{"compound": "monoclinic LiGeF5", "space_group": "#15", "method": "r²SCAN", "elastic modulus c46 [GPa]": 5.7}
{"compound": "monoclinic Zr2TiNi3PdAs4", "space_group": "#6", "method": "r²SCAN", "elastic modulus c44 [GPa]": 78.8, "elastic modulus c55 [GPa]": 66.3, "elastic modulus c66 [GPa]": 74.2, "elastic modulus c15 [GPa]": -6.5, "elastic modulus c25 [GPa]": 3.4, "elastic modulus c35 [GPa]": -13.0}
{"compound": "monoclinic Y2Ni2Zn3", "space_group": "#12", "method": "r²SCAN", "elastic modulus c46 [GPa]": 4.0}
{"compound": "Rb2SnI2Br4", "space_group": "I4/m", "method": "r²SCAN+rVV10", "elastic modulus c16 [GPa]": 0.0}
{"compound": "orthorhombic Sc4PtC2", "space_group": "#63", "method": "r²SCAN", "elastic modulus c11 [GPa]": 224, "elastic modulus c12 [GPa]": 89.2, "elastic modulus c13 [GPa]": 77.8, "elastic modulus c22 [GPa]": 192, "elastic modulus c23 [GPa]": 102, "elastic modulus c33 [GPa]": 186}
{"compound": "monoclinic YCrOSe2", "space_group": "#12", "method": "r²SCAN", "elastic modulus c44 [GPa]": 60.3, "elastic modulus c55 [GPa]": 39.0, "elastic modulus c66 [GPa]": 70.1, "elastic modulus c15 [GPa]": -0.7, "elastic modulus c25 [GPa]": -7.3, "elastic modulus c35 [GPa]": 14.3}
{"compound": "triclinic C10H13NO6", "space_group": "#1", "method": "r²SCAN+rVV10", "elastic modulus c11 [GPa]": 21.0, "elastic modulus c12 [GPa]": 15.6, "elastic modulus c13 [GPa]": 6.7, "elastic modulus c22 [GPa]": 65.7, "elastic modulus c23 [GPa]": 9.7, "elastic modulus c33 [GPa]": 24.9}
{"compound": "Bi2RuO6", "space_group": "C2/m", "method": "r²SCAN", "elastic modulus c46 [GPa]": -6.3}
{"compound": "monoclinic MnTeO4", "space_group": "#14", "method": "r²SCAN+U", "elastic modulus c44 [GPa]": 126, "elastic modulus c55 [GPa]": 83.0, "elastic modulus c66 [GPa]": 106, "elastic modulus c15 [GPa]": 36.3, "elastic modulus c25 [GPa]": -15.9, "elastic modulus c35 [GPa]": 12.3}
{"compound": "triclinic SrBiO(AsO4)", "space_group": "#2", "method": "r²SCAN", "elastic modulus c24 [GPa]": 3.1, "elastic modulus c25 [GPa]": 11.0, "elastic modulus c26 [GPa]": -2.7, "elastic modulus c34 [GPa]": -5.6, "elastic modulus c35 [GPa]": -14.8, "elastic modulus c36 [GPa]": 21.3}
{"compound": "Ni4ZnAl", "space_group": "C2/m", "method": "r²SCAN", "elastic modulus c11 [GPa]": 320, "elastic modulus c12 [GPa]": 106, "elastic modulus c13 [GPa]": 145, "elastic modulus c22 [GPa]": 302, "elastic modulus c23 [GPa]": 147, "elastic modulus c33 [GPa]": 272}
{"compound": "Ti2AuAl2", "space_group": "P4/mbm", "method": "r²SCAN", "elastic modulus c11 [GPa]": 239, "elastic modulus c12 [GPa]": 101, "elastic modulus c13 [GPa]": 74.9, "elastic modulus c33 [GPa]": 178, "elastic modulus c44 [GPa]": 106, "elastic modulus c66 [GPa]": 89.0}